DFT results

## HfO2 (No. 29), substitutional Si impurity at the Hf site paired with an O interstitial, charge +1, spin 1/2, about C1 symmetry, nucleus: Si with 6 O at 1.72 to 1.89 Å, part of the defect, 1.81 Å from the atom with the most spin
PBEsol on HSE06 geometries results
remark: the electron may be partly the host's own
atomic spin population (Voronoi partitioning): -0.004 electrons

## 4H-SiC, substitutional vanadium impurity at the Si site paired with F in an interstitial position, 4H polytype, charge -2, spin 1, on the hexagonal site of Si, about Cs symmetry, nucleus: V with 1 F at 1.92 Å and 4 C at 2.03 to 2.09 Å, part of the defect and with the most spin
r²SCAN on HSE06 geometries results
atomic spin population (Voronoi partitioning): 1.796 electrons